TaWTiC (P-6m2, hexagonal) by GGA-PBEsol → E_form -0.29 eV atom⁻¹
CuGaS2 (copper thiogallate) (R-3m, rhombohedral) by HSEsol → theoretical bandgap 1.45 eV; vs expt.: CuGaS2 (chalcopyrite, I-42d): band gap 2.53 eV (298 K, direct)
rock-salt SnAs (Fm-3m) by GGA-PBEsol → resistivity ρ at 300 K 7.5 uOhm cm; vs expt.: resistivity 50 μΩ cm (298 K)
δ-titanium(II) hydride, (001) in-plane biaxial strain of +2% by r²SCAN → ρ 3.904 g/cm³, average nearest-neighbour interatomic distance 1.905 Å, d_min(H–first shell) 1.905 Å, longest H–neighbour distance in the first coordination sphere 1.905 Å, strain along the (001) plane normal -4.543 %; vs expt.: unstrained TiH2 (fcc, Fm-3m): density 3.752 g/cm³
PbFCl-type CaFCl, (001) in-plane biaxial strain of -1.5% by DFT-LDA → electron effective mass m* 0.63 m₀
VW2N3 (P-6m2, hexagonal), with the lattice vectors of Nb2VN3 by GGA-PBEsol → mean density of states in a window of roughly ±0.2 eV centred on E_F 0.516 states/eV per atom, orientationally averaged unscreened plasma frequency 5.808 eV, basal-plane Drude plasma energy ħω_p 5.751 eV, free-carrier plasma energy in the c direction 5.921 eV, orientation-averaged ρλ product 7.375 10⁻¹⁶ Ω m², ρ_0λ within the basal plane 7.556 10⁻¹⁶ Ω m²
D022 niobium trialuminide (I4/mmm, tetragonal) by GGA-PBEsol → elastic Debye temperature θ_D 641.8 K
Ga3BP4 (P-43m, cubic) by GGA-PBEsol → harmonic mean of the directional hole effective masses 0.326 m₀, shear modulus (VRH average) 64.74 GPa, VRH-averaged elastic modulus E 159.6 GPa, maximum zone-centre phonon frequency ω_max of the modelled cell 588.4 cm⁻¹, enthalpy of mixing ΔH_mix from the F-43m end members BP and GaP 131.6 meV/atom, polycrystalline Poisson's ratio ν (Hill average) 0.233